DFT results

r2SCAN predicts that a (11-20)-oriented surface of Cu2FeAlO4 (No. 164) (5.6 Å thick) has an electron affinity of 4.32 eV.
r2SCAN predicts that the (100) surface of Zn2TaN3 (Cmc21) (4.9 Å film) has an electron affinity of 3.25 eV.
HSE06 predicts that a (010)-oriented surface of HgZn2S3 (No. 43) (11.7 Å thick) has an electron affinity of 3.99 eV.
r2SCAN gives a neutral S-on-Se antisite (SSe) in a sheet of Hf3S3Se2Te (supercell size: 36 atoms) an electron affinity of 4.85 eV.
HSE06 predicts that the (100) surface of In3GaAlSb5 (Imm2) (6.8 Å film) has an electron affinity of 4.40 eV.
PBEsol gives the (11-20) surface of NaBeP (P-6m2) (14.6 Å film) an electron affinity of 3.56 eV.
HISS gives a (010)-oriented surface of SrWO4 (strontium tungsten oxide) (No. 36) (14.5 Å thick) an electron affinity of 4.01 eV.
r2SCAN predicts that the (10-11) surface of ZrGe2O6 (P-31m) (12.4 Å film) has an electron affinity of 3.63 eV.
r²SCAN+D4 predicts that a 2D sheet of 12H-cadmium diiodide (No. 164) (3-layer) has an electron affinity of 3.86 eV.
HSE06 gives the (010) surface of SrBiF5 (C2/c) (8.0 Å film) an electron affinity of 1.07 eV.
PBEsol gives a (110)-oriented surface of Bi3SbS6 (No. 36) (8.5 Å thick) an electron affinity of 4.38 eV.
r2SCAN predicts that a (0001)-oriented surface of Sn (elemental tin) (No. 194) (film thickness: 7.6 Å, termination: H) has an electron affinity of 4.28 eV.
rMS-RPBEl predicts that a (001) film of LiYbO2 (about 7 Å thick) (remark: 4f levels left out) has an electron affinity of 1.12 eV.
rVV10 predicts that a 2D sheet of UB2O6 (uranyl metaborate) (No. 15) (layer number N = 1) has an electron affinity of 5.73 eV.
r2SCAN predicts that a (100)-oriented surface of SiSn (No. 53) (film thickness: 8.3 Å, termination: H) has an electron affinity of 3.70 eV.
v2-sregTM gives the (100) surface of Pb3SeTe2 (Pmmn) (8.9 Å film) an electron affinity of 3.77 eV.
r2SCAN predicts that a (010)-oriented surface of GaAlNSb (No. 9) (11.2 Å thick) has an electron affinity of 3.79 eV.
PBEsol predicts that a (10-10)-oriented surface of CdCo2F6 (No. 162) (9.0 Å thick) has an electron affinity of 4.99 eV.
PBEsol gives the (100) surface of Ag2InGaSe2Te2 (C2) (15.6 Å film) an electron affinity of 5.22 eV.
r²SCAN+D3(BJ) predicts that a 2D sheet of At2Br (No. 5) (2-layer) has an electron affinity of 5.02 eV.
LDA predicts that a (001)-oriented surface of RbZnI3 (No. 12) (5.8 Å thick) has an electron affinity of 2.21 eV.
HSE06 gives a 2D sheet of PtS2 (platinum disulphide) (No. 61) (2-layer) an electron affinity of 3.47 eV.
r2SCAN gives a (010)-oriented surface of K3Na2I5 (No. 71) (10.3 Å thick) an electron affinity of 1.39 eV.
r2SCAN predicts that a (11-20)-oriented surface of Na3LaCl6 (No. 148) (7.0 Å thick) has an electron affinity of 2.46 eV.